Relaxed structures from a DFT study of the aqueous cleavage of the Y-O bond of Y(OH)2(H2O)-OSi(OH)3 (a cluster model of a silicate of Y) by HCl; 3 further explicit waters, its parts already together

They can include metastable forms and fragments. Learned potentials proposed many of the starting structures.

The products' complex (1 Cl, 14 H, 10 O, 1 Si and 1 Y atoms, singlet), relaxed in B3LYP-D4 in a continuum of water:
27
pbc="F F F"
O -3.516 2.234 -2.276
Si -2.41 1.42 -1.377
O -0.873 2.002 -1.661
O -2.846 1.692 0.161
O -2.355 -0.141 -1.81
Y 0.155 -0.831 1.328
O 1.724 0.287 2.824
O -1.208 0.774 1.917
O 2.202 -2.02 0.823
Cl -0.321 -2.66 3.185
O 1.084 0.543 -0.366
O 2.972 -1.019 -1.618
O -1.171 -1.716 -0.174
H -3.456 2.18 -3.241
H -0.714 2.939 -1.466
H -2.208 1.347 0.887
H 1.386 0.777 3.59
H -0.949 1.47 2.537
H 2.578 -1.798 -0.062
H 2.227 -2.987 0.897
H 2.508 -0.189 3.142
H 0.453 1.072 -0.909
H 1.724 0.11 -0.974
H 2.75 -1.51 -2.426
H 3.871 -0.682 -1.759
H -1.718 -2.495 -0.002
H -1.889 -0.799 -1.169
